Simulation summary

Q: What does r²SCAN+U give for NiAu2F8 in P21/c?
A: The square root of the a-axis mean-square displacement of F at 298 K is 0.122 Å, the b-axis RMS displacement of F at 298 K is 0.153 Å and the rms displacement of F along c at 298 K is 0.120 Å.

Task: estimate the r²SCAN+rVV10 result for BaIn2Te2Se2 in Cccm.
Answer: square root of the a-axis mean-square displacement of Te at 298 K 0.124 Å, b-axis RMS displacement of Te at 298 K 0.144 Å, rms displacement of Te along c at 298 K 0.113 Å, square root of the a-axis mean-square displacement of Se at 298 K 0.124 Å, b-axis RMS displacement of Se at 298 K 0.122 Å and rms displacement of Se along c at 298 K 0.129 Å

Task: estimate the r²SCAN+rVV10 result for CsEuAsS3 in P21/c.
Answer: square root of the a-axis mean-square displacement of Cs at 298 K 0.133 Å, b-axis RMS displacement of Cs at 298 K 0.154 Å, rms displacement of Cs along c at 298 K 0.155 Å, square root of the a-axis mean-square displacement of Eu at 298 K 0.133 Å, b-axis RMS displacement of Eu at 298 K 0.120 Å and rms displacement of Eu along c at 298 K 0.149 Å

Q: What does r²SCAN+U give for Ba4Mn3O10 in Cmce?
A: The square root of the a-axis mean-square displacement of Ba at 298 K is 0.077 Å, the b-axis RMS displacement of Ba at 298 K is 0.075 Å, the rms displacement of Ba along c at 298 K is 0.094 Å, the square root of the a-axis mean-square displacement of Mn at 298 K is 0.060 Å, the b-axis RMS displacement of Mn at 298 K is 0.064 Å and the rms displacement of Mn along c at 298 K is 0.061 Å.

Task: estimate the r²SCAN result for BaIrF6 in R-3.
Answer: rms displacement of Ba along c at 298 K 0.097 Å, rms displacement of Ba perpendicular to c at 298 K 0.102 Å, rms displacement of Ir along c at 298 K 0.084 Å, rms displacement of Ir perpendicular to c at 298 K 0.087 Å, rms displacement of F along c at 298 K 0.123 Å and rms displacement of F perpendicular to c at 298 K 0.124 Å

Task: estimate the r²SCAN result for LiCa3RuO6 in R-3c.
Answer: rms displacement of Li along c at 298 K 0.108 Å, rms displacement of Li perpendicular to c at 298 K 0.155 Å, rms displacement of Ca along c at 298 K 0.076 Å, rms displacement of Ca perpendicular to c at 298 K 0.079 Å, rms displacement of Ru along c at 298 K 0.058 Å and rms displacement of Ru perpendicular to c at 298 K 0.059 Å

Q: What does r²SCAN give for LiBeSb in P63mc?
A: The rms displacement of Li along c at 298 K is 0.156 Å, the rms displacement of Li perpendicular to c at 298 K is 0.136 Å, the rms displacement of Be along c at 298 K is 0.103 Å, the rms displacement of Be perpendicular to c at 298 K is 0.095 Å, the rms displacement of Sb along c at 298 K is 0.076 Å and the rms displacement of Sb perpendicular to c at 298 K is 0.079 Å.

Q: What does r²SCAN+U give for MgCr2O6 in Amm2?
A: The square root of the a-axis mean-square displacement of Mg at 298 K is 0.096 Å, the b-axis RMS displacement of Mg at 298 K is 0.096 Å, the rms displacement of Mg along c at 298 K is 0.162 Å, the square root of the a-axis mean-square displacement of Cr at 298 K is 0.084 Å, the b-axis RMS displacement of Cr at 298 K is 0.106 Å and the rms displacement of Cr along c at 298 K is 0.159 Å.

Q: What does r²SCAN give for celsian (barium aluminosilicate)?
A: The square root of the a-axis mean-square displacement of Ba at 298 K is 0.103 Å, the b-axis RMS displacement of Ba at 298 K is 0.109 Å, the rms displacement of Ba along c at 298 K is 0.088 Å, the square root of the a-axis mean-square displacement of Al at 298 K is 0.075 Å, the b-axis RMS displacement of Al at 298 K is 0.077 Å and the rms displacement of Al along c at 298 K is 0.076 Å.

Q: What does r²SCAN+rVV10 give for K2B2Se7 in C2/c?
A: The square root of the a-axis mean-square displacement of Se at 298 K is 0.140 Å, the b-axis RMS displacement of Se at 298 K is 0.143 Å and the rms displacement of Se along c at 298 K is 0.143 Å.

Task: estimate the r²SCAN result for defect chalcopyrite mercury thiogallate.
Answer: rms displacement of Hg along c at 298 K 0.156 Å, rms displacement of Hg perpendicular to c at 298 K 0.133 Å, rms displacement of Ga along c at 298 K 0.102 Å, rms displacement of Ga perpendicular to c at 298 K 0.106 Å, rms displacement of S along c at 298 K 0.109 Å and rms displacement of S perpendicular to c at 298 K 0.107 Å

Task: estimate the r²SCAN+rVV10 result for CdZnSn2Sb4 in I-4.
Answer: rms displacement of Cd along c at 298 K 0.142 Å, rms displacement of Cd perpendicular to c at 298 K 0.141 Å, rms displacement of Zn along c at 298 K 0.134 Å, rms displacement of Zn perpendicular to c at 298 K 0.136 Å, rms displacement of Sn along c at 298 K 0.115 Å and rms displacement of Sn perpendicular to c at 298 K 0.118 Å

Task: estimate the r²SCAN result for Fe5SiB2 in I4/mcm.
Answer: rms displacement of Fe along c at 298 K 0.063 Å, rms displacement of Fe perpendicular to c at 298 K 0.061 Å, rms displacement of Si along c at 298 K 0.060 Å, rms displacement of Si perpendicular to c at 298 K 0.062 Å, rms displacement of B along c at 298 K 0.072 Å and rms displacement of B perpendicular to c at 298 K 0.066 Å

Task: estimate the r²SCAN+rVV10 result for KSn(C2O4)F in P21/c.
Answer: square root of the a-axis mean-square displacement of C at 298 K 0.145 Å, b-axis RMS displacement of C at 298 K 0.113 Å, rms displacement of C along c at 298 K 0.116 Å, square root of the a-axis mean-square displacement of O at 298 K 0.186 Å, b-axis RMS displacement of O at 298 K 0.124 Å and rms displacement of O along c at 298 K 0.129 Å

Task: estimate the r²SCAN+rVV10 result for CdAlAsSe in R3m.
Answer: rms displacement of Se along c at 298 K 0.096 Å and rms displacement of Se perpendicular to c at 298 K 0.121 Å

Q: What does r²SCAN give for ordered Mg0.5Hg0.5S in P-4m2?
A: The rms displacement of Mg along c at 298 K is 0.135 Å, the rms displacement of Mg perpendicular to c at 298 K is 0.127 Å, the rms displacement of Hg along c at 298 K is 0.174 Å, the rms displacement of Hg perpendicular to c at 298 K is 0.168 Å, the rms displacement of S along c at 298 K is 0.129 Å and the rms displacement of S perpendicular to c at 298 K is 0.126 Å.

Task: estimate the r²SCAN+U result for Mg3ZnV8O16 in C2.
Answer: square root of the a-axis mean-square displacement of V at 298 K 0.061 Å, b-axis RMS displacement of V at 298 K 0.062 Å, rms displacement of V along c at 298 K 0.062 Å, square root of the a-axis mean-square displacement of O at 298 K 0.070 Å, b-axis RMS displacement of O at 298 K 0.069 Å and rms displacement of O along c at 298 K 0.070 Å

Task: estimate the r²SCAN result for Al2SeO6 in Pnnm.
Answer: square root of the a-axis mean-square displacement of O at 298 K 0.065 Å, b-axis RMS displacement of O at 298 K 0.059 Å and rms displacement of O along c at 298 K 0.062 Å

Q: What does r²SCAN give for Gd3CuGeS7 in P63?
A: The rms displacement of Gd along c at 298 K is 0.094 Å, the rms displacement of Gd perpendicular to c at 298 K is 0.084 Å, the rms displacement of Cu along c at 298 K is 0.139 Å, the rms displacement of Cu perpendicular to c at 298 K is 0.089 Å, the rms displacement of Ge along c at 298 K is 0.073 Å and the rms displacement of Ge perpendicular to c at 298 K is 0.085 Å.

Q: What does r²SCAN+rVV10 give for NiBi3 in Pnma?
A: The square root of the a-axis mean-square displacement of Ni at 298 K is 0.129 Å, the b-axis RMS displacement of Ni at 298 K is 0.105 Å, the rms displacement of Ni along c at 298 K is 0.128 Å, the square root of the a-axis mean-square displacement of Bi at 298 K is 0.144 Å, the b-axis RMS displacement of Bi at 298 K is 0.143 Å and the rms displacement of Bi along c at 298 K is 0.141 Å.

Q: What does r²SCAN give for CN in Pnnm?
A: The square root of the a-axis mean-square displacement of C at 298 K is 0.046 Å, the b-axis RMS displacement of C at 298 K is 0.048 Å, the rms displacement of C along c at 298 K is 0.042 Å, the square root of the a-axis mean-square displacement of N at 298 K is 0.045 Å, the b-axis RMS displacement of N at 298 K is 0.056 Å and the rms displacement of N along c at 298 K is 0.041 Å.

Q: What does r²SCAN give for barium tetraborate in Pnma?
A: The square root of the a-axis mean-square displacement of Ba at 298 K is 0.070 Å, the b-axis RMS displacement of Ba at 298 K is 0.071 Å, the rms displacement of Ba along c at 298 K is 0.068 Å, the square root of the a-axis mean-square displacement of B at 298 K is 0.059 Å, the b-axis RMS displacement of B at 298 K is 0.058 Å and the rms displacement of B along c at 298 K is 0.059 Å.

Task: estimate the r²SCAN result for Ca5V3O12F in P-1.
Answer: square root of the a-axis mean-square displacement of Ca at 298 K 0.085 Å, b-axis RMS displacement of Ca at 298 K 0.100 Å, rms displacement of Ca along c at 298 K 0.096 Å, square root of the a-axis mean-square displacement of V at 298 K 0.077 Å, b-axis RMS displacement of V at 298 K 0.078 Å and rms displacement of V along c at 298 K 0.076 Å

Q: What does r²SCAN give for Ni3PdSi4 in P21/m?
A: The square root of the a-axis mean-square displacement of Si at 298 K is 0.073 Å, the b-axis RMS displacement of Si at 298 K is 0.072 Å and the rms displacement of Si along c at 298 K is 0.074 Å.